DFT results

Crystal	Space group	System	Theory	Remark	Result
HfNiGe	Pnma	r2SCAN structure, axes b < a < c	HSE	its Fermi surface is small, so slight doping could change this greatly	ballistic conductance per area (across the (001) plane) 0.0405 ×10¹⁵ S/m²; ballistic conductance per area (across the (100) plane) 0.0312 ×10¹⁵ S/m²; ballistic conductance per area (across the (010) plane) 0.0626 ×10¹⁵ S/m²; ballistic conductance per area (across the (110) plane) 0.0576 ×10¹⁵ S/m²; ballistic conductance per area (across the (101) plane) 0.0391 ×10¹⁵ S/m²; ballistic conductance per area (across the (011) plane) 0.0594 ×10¹⁵ S/m²
W2N	I41/amd	-	RPBE	not checked against measurements; the lattice has imaginary phonons at 295 K in one or more functionals	ballistic conductance per area (across the (001) plane) 0.775 ×10¹⁵ S/m²; ballistic conductance per area (across the (100) plane) 0.903 ×10¹⁵ S/m²; ballistic conductance per area (across the (110) plane) 0.896 ×10¹⁵ S/m²; ballistic conductance per area (across the (101) plane) 0.898 ×10¹⁵ S/m²; ballistic conductance per area (across the (111) plane) 0.899 ×10¹⁵ S/m²; ballistic conductance per area (mean over all planes) 0.881 ×10¹⁵ S/m²
TiNi2Cu	Pmmn	r2SCAN structure, axes a < c < b	r²SCAN	-	ballistic conductance per area (across the (001) plane) 0.439 ×10¹⁵ S/m²; ballistic conductance per area (across the (100) plane) 0.780 ×10¹⁵ S/m²; ballistic conductance per area (across the (010) plane) 0.739 ×10¹⁵ S/m²; ballistic conductance per area (across the (110) plane) 0.712 ×10¹⁵ S/m²; ballistic conductance per area (across the (101) plane) 0.630 ×10¹⁵ S/m²; ballistic conductance per area (across the (011) plane) 0.559 ×10¹⁵ S/m²
AlB2-type BaGa2	P6/mmm	r2SCAN structure	GGA-PBEsol	-	ballistic conductance per area (across the (0001) plane) 0.172 ×10¹⁵ S/m²; ballistic conductance per area (across the (10-10) plane) 0.336 ×10¹⁵ S/m²; ballistic conductance per area (across the (11-20) plane) 0.339 ×10¹⁵ S/m²; ballistic conductance per area (across the (10-11) plane) 0.301 ×10¹⁵ S/m²
CaZnSi	P6_3/mmc	r2SCAN structure	LAK	-	ballistic conductance per area (across the (0001) plane) 0.0468 ×10¹⁵ S/m²; ballistic conductance per area (across the (10-10) plane) 0.0525 ×10¹⁵ S/m²; ballistic conductance per area (across the (11-20) plane) 0.0526 ×10¹⁵ S/m²; ballistic conductance per area (across the (10-11) plane) 0.0521 ×10¹⁵ S/m²
Lu3Ni6Si2	Im-3m	r2SCAN structure	GGA-PBEsol	-	ballistic conductance per area (across the (001) plane) 0.177 ×10¹⁵ S/m²; ballistic conductance per area (across the (110) plane) 0.180 ×10¹⁵ S/m²; ballistic conductance per area (across the (111) plane) 0.182 ×10¹⁵ S/m²
BaAg2Ge2	I4/mmm	r2SCAN structure	r²SCAN	-	ballistic conductance per area (across the (001) plane) 0.579 ×10¹⁵ S/m²; ballistic conductance per area (across the (100) plane) 0.441 ×10¹⁵ S/m²; ballistic conductance per area (across the (110) plane) 0.432 ×10¹⁵ S/m²; ballistic conductance per area (across the (101) plane) 0.465 ×10¹⁵ S/m²; ballistic conductance per area (across the (111) plane) 0.449 ×10¹⁵ S/m²
Lu2Ni2Al	Immm	r2SCAN structure, axes a < b < c	r²SCAN	-	ballistic conductance per area (across the (111) plane) 0.600 ×10¹⁵ S/m²
BaPd	Cmcm	r2SCAN structure, axes a < c < b	GGA-PBEsol	-	ballistic conductance per area (across the (111) plane) 0.109 ×10¹⁵ S/m²
SrPt3Al2	P6/mmm	r2SCAN structure	LAK	-	ballistic conductance per area (across the (0001) plane) 0.767 ×10¹⁵ S/m²; ballistic conductance per area (across the (10-10) plane) 0.267 ×10¹⁵ S/m²; ballistic conductance per area (across the (11-20) plane) 0.281 ×10¹⁵ S/m²; ballistic conductance per area (across the (10-11) plane) 0.650 ×10¹⁵ S/m²
LuPtP	P-6m2	r2SCAN structure	r²SCAN	the lattice has imaginary phonons at 295 K in one or more functionals	ballistic conductance per area (across the (0001) plane) 0.460 ×10¹⁵ S/m²; ballistic conductance per area (across the (10-10) plane) 0.412 ×10¹⁵ S/m²; ballistic conductance per area (across the (11-20) plane) 0.410 ×10¹⁵ S/m²; ballistic conductance per area (across the (10-11) plane) 0.484 ×10¹⁵ S/m²
C14 Laves phase LuOs2	-	-	HSE	not checked against measurements	ballistic conductance per area (across the (0001) plane) 0.864 ×10¹⁵ S/m²; ballistic conductance per area (across the (10-10) plane) 0.483 ×10¹⁵ S/m²; ballistic conductance per area (across the (11-20) plane) 0.495 ×10¹⁵ S/m²; ballistic conductance per area (across the (10-11) plane) 0.631 ×10¹⁵ S/m²; ballistic conductance per area (mean over all planes) 0.660 ×10¹⁵ S/m²
bcc Mo	-	r2SCAN structure	GGA-PBEsol	-	ballistic conductance per area (across the (001) plane) 1.27 ×10¹⁵ S/m²; ballistic conductance per area (across the (110) plane) 1.20 ×10¹⁵ S/m²; ballistic conductance per area (across the (111) plane) 1.25 ×10¹⁵ S/m²
LuNiGa4	Cmcm	r2SCAN structure, axes a < c < b	HSE	-	ballistic conductance per area (across the (111) plane) 0.538 ×10¹⁵ S/m²
Y3Pt2Ga9	Immm	r2SCAN structure, axes a < b < c	LAK	-	ballistic conductance per area (across the (001) plane) 0.252 ×10¹⁵ S/m²; ballistic conductance per area (across the (100) plane) 0.430 ×10¹⁵ S/m²; ballistic conductance per area (across the (010) plane) 0.382 ×10¹⁵ S/m²; ballistic conductance per area (across the (110) plane) 0.425 ×10¹⁵ S/m²; ballistic conductance per area (across the (101) plane) 0.414 ×10¹⁵ S/m²; ballistic conductance per area (across the (011) plane) 0.357 ×10¹⁵ S/m²
Li2PdSb	F-43m	r2SCAN structure	GGA-PBEsol	-	ballistic conductance per area (across the (001) plane) 0.631 ×10¹⁵ S/m²; ballistic conductance per area (across the (110) plane) 0.635 ×10¹⁵ S/m²; ballistic conductance per area (across the (111) plane) 0.660 ×10¹⁵ S/m²